We ran r2SCAN meta-GGA on Tb3Si2S8I [#15] (at 600 K) and found that its phonon frequency below which 50% of the heat is carried is 32 cm⁻¹ and its phonon frequency below which 90% of the heat is carried is 205 cm⁻¹. When Sr4MgSi2N6 [Fddd] (at 300 K) is calculated with r2SCAN meta-GGA, the phonon frequency below which 50% of the heat is carried is 89 cm⁻¹ and the phonon frequency below which 90% of the heat is carried is 382 cm⁻¹. We ran r2SCAN+rVV10 on Ca5GeBr12 [C2/m] (at 300 K) and found that its phonon frequency below which 50% of the heat is carried is 35 cm⁻¹ and its phonon frequency below which 90% of the heat is carried is 80 cm⁻¹. When α-PbO2-type tin(IV) oxide [#60] (at 600 K) is calculated with r2SCAN meta-GGA, the phonon frequency below which 50% of the heat is carried is 84 cm⁻¹ and the phonon frequency below which 90% of the heat is carried is 241 cm⁻¹. When dolomite-type BaSn(BO3)2 (at 600 K) is calculated with r2SCAN meta-GGA, the phonon frequency below which 50% of the heat is carried is 55 cm⁻¹ and the phonon frequency below which 90% of the heat is carried is 196 cm⁻¹. When CrTeSe4 [#12] (at 600 K) is calculated with r2SCAN+rVV10, the phonon frequency below which 50% of the heat is carried is 49 cm⁻¹ and the phonon frequency below which 90% of the heat is carried is 99 cm⁻¹. When Sr2InRuO6 [#14] (at 300 K) is calculated with r2SCAN meta-GGA, the phonon frequency below which 50% of the heat is carried is 62 cm⁻¹ and the phonon frequency below which 90% of the heat is carried is 201 cm⁻¹. When SrSiF [#166] (at 600 K) is calculated with r2SCAN meta-GGA, the phonon frequency below which 50% of the heat is carried is 62 cm⁻¹ and the phonon frequency below which 90% of the heat is carried is 176 cm⁻¹. When BaSn2O3 [Cmcm] (at 300 K) is calculated with r2SCAN meta-GGA, the phonon frequency below which 50% of the heat is carried is 46 cm⁻¹ and the phonon frequency below which 90% of the heat is carried is 412 cm⁻¹. When Hf2Si [I4/mcm] (at 300 K) is calculated with r2SCAN meta-GGA, the phonon frequency below which 50% of the heat is carried is 87 cm⁻¹ and the phonon frequency below which 90% of the heat is carried is 120 cm⁻¹. When SrHfGe2O7 [#5] (at 600 K) is calculated with r2SCAN meta-GGA, the phonon frequency below which 50% of the heat is carried is 66 cm⁻¹ and the phonon frequency below which 90% of the heat is carried is 283 cm⁻¹. When BZBP (Ba3ZnB5O10(PO4)) [#31] (at 600 K) is calculated with r2SCAN meta-GGA, the phonon frequency below which 50% of the heat is carried is 50 cm⁻¹ and the phonon frequency below which 90% of the heat is carried is 615 cm⁻¹.